DFT results

HSE06@PBE run on SnO (tin monoxide) [Pmn21], ultrathin sheet, 1 monolayer finished: ionization potential (IP) = 6.04 eV [measured: SnO (P4/nmm): ionisation energy 4.65 eV (film, p-type, measured in air, photoelectron spectroscopy in air)]
PBE0@PBE run on InBr (indium(I) bromide) [Cmcm], ultrathin sheet, layer count 2 finished: ionization potential (IP) = 5.05 eV
PW91 run on ZrGeTe4(110) surface [Cmc21], slab thickness = 11.6 Å finished: ionization potential (IP) = 4.58 eV
HSE06@PBE run on MgC2 (magnesium acetylide) [I4/mmm], (001) surface, slab thickness = 14.1 Å finished: ionization potential (IP) = 7.62 eV
LDA run on AlSe (aluminum monoselenide) [C2/m], ultrathin sheet, layer count 4 finished: ionization potential (IP) = 5.06 eV
HSE06@PBE run on 2H-MoTe2 [P63/mmc], sheet, 3 layers finished: ionization potential (IP) = 4.83 eV [measured: MoTe2 (P63/mmc): ionisation energy 4.9 eV ((0001) face, photoemission)]
HSE06@PBE run on low quartz (silica), (0001) surface, slab thickness = 10.9 Å finished: ionization potential (IP) = 9.73 eV [measured: SiO2 (amorphous): ionisation energy 9.4 eV]
HSEsol run on chalcopyrite zinc tin antimonide(110) surface, slab thickness = 6.7 Å finished: ionization potential (IP) = 4.99 eV
PBE run on ZnP2O6 (zinc metaphosphate) [C2/c], (001) surface, slab thickness = 4.7 Å finished: ionization potential (IP) = 8.24 eV
PBEsol run on Ga2O3, (0001) film, about 9 Å thick, with Al for the outermost Ga finished: ionization potential (IP) = 6.90 eV
HSE06@PBE run on Rb2O (rubidium oxide) [R-3m], (10-11) surface, slab thickness = 14.6 Å (remark: doubtful: the step to a band edge, which was taken from another method's bands, may not hold here) finished: ionization potential (IP) = 2.91 eV
MS2 run on tetragonal SiS2 [I-42d], (110) surface, 9.5 Å film finished: ionization potential (IP) = 6.94 eV
r2SCAN run on PbSi5C6(10-10) surface [P31m], slab thickness = 14.4 Å finished: ionization potential (IP) = 6.08 eV
TPSS run on Hf2ZrS2Se4 [Cm], ultrathin sheet, layer count 2 finished: ionization potential (IP) = 5.83 eV
PBEsol run on vacancy-ordered double perovskite cesium hexabromoplatinate(110) surface, slab thickness = 15.0 Å finished: ionization potential (IP) = 6.35 eV
PBE+D3 run on InAlPAs(11-20) surface [P3m1], slab thickness = 4.1 Å finished: ionization potential (IP) = 5.70 eV
PBE run on wurtzite GaN [P63mc], (10-10) surface, 11.2 Å film finished: ionization potential (IP) = 5.68 eV [measured: GaN (P63mc): ionisation energy 7.5 eV (p-type; sum of electron affinity and band gap)]
PBE run on rock-salt silver chloride(001) surface, slab thickness = 16.8 Å finished: ionization potential (IP) = 5.57 eV [measured: AgCl (Fm-3m): ionisation energy 6 eV (photoemission threshold)]
PBEsol run on TiSiN2O(010) surface [Cc], slab thickness = 11.6 Å finished: ionization potential (IP) = 5.22 eV
PBEsol run on Zn3STe2(010) surface [Cm], slab thickness = 18.9 Å finished: ionization potential (IP) = 5.16 eV
PBE run on GaAlAsSb(11-20) surface [P3m1], slab thickness = 4.2 Å finished: ionization potential (IP) = 5.38 eV
PBE0@PBE run on Bi2InSbTe6, neutral V_Te defect (next to 1 Bi and 2 Sb) in a sheet, calculated in a cell of 20 atoms (remark: doubtful) finished: ionization potential (IP) = 4.92 eV
PBEsol run on Cs2S3 [Cmc21], (100) surface, 15.1 Å film finished: ionization potential (IP) = 4.27 eV
HSE06@PBE run on AlGaN2(11-20) surface [P3m1], slab thickness = 4.8 Å finished: ionization potential (IP) = 6.31 eV